{"compound": "HfHgF6", "space_group": "#148", "method": "r²SCAN+U", "formation energy per atom [eV/atom]": -3.12}
{"compound": "Rb3BO3", "space_group": "#63", "system": "spin-restricted", "method": "PBE", "formation energy per atom [eV/atom]": -1.87}
{"compound": "Cu2K2GeS4", "space_group": "#13", "method": "r²SCAN+rVV10", "formation energy per atom [eV/atom]": -0.83}
{"compound": "Be2SrN2", "space_group": "#140", "method": "r2SCAN", "formation energy per atom [eV/atom]": -1.22}
{"compound": "half-Heusler IrNbGe", "method": "r2SCAN", "formation energy per atom [eV/atom]": -0.73}
{"compound": "BiF3", "space_group": "Cmcm", "method": "r2SCAN", "formation energy per atom [eV/atom]": -2.59, "experiment": "BiF3 (phase not stated): formation enthalpy = -900 kJ/mol (298 K)"}
{"compound": "hexagonal Laves phase Co3Mn2Ge", "method": "r2SCAN", "formation energy per atom [eV/atom]": -0.17}
{"compound": "La4CaON4", "space_group": "#44", "method": "HSE06", "formation energy per atom [eV/atom]": -1.66}
{"compound": "La3SbO4Cl4", "space_group": "#99", "method": "r²SCAN+D3", "formation energy per atom [eV/atom]": -3.03}
{"compound": "BeMgSi2N4", "space_group": "#4", "method": "r2SCAN", "formation energy per atom [eV/atom]": -1.33}
{"compound": "VFe2O4", "space_group": "#12", "method": "r²SCAN+U", "formation energy per atom [eV/atom]": -1.94}
{"compound": "Ga2La2Br", "space_group": "#166", "method": "PBE", "formation energy per atom [eV/atom]": -1.04}
{"compound": "Y3Pb4F17", "space_group": "#148", "method": "r²SCAN+rVV10", "formation energy per atom [eV/atom]": -3.59}
{"compound": "HgAgSbTe3", "space_group": "#9", "method": "PBE", "formation energy per atom [eV/atom]": -0.07}
{"compound": "RbAlO2", "space_group": "Fd-3m", "method": "r2SCAN", "formation energy per atom [eV/atom]": -2.77}
{"compound": "BaMnSb2", "space_group": "P4/nmm", "method": "PBE", "formation energy per atom [eV/atom]": -0.54}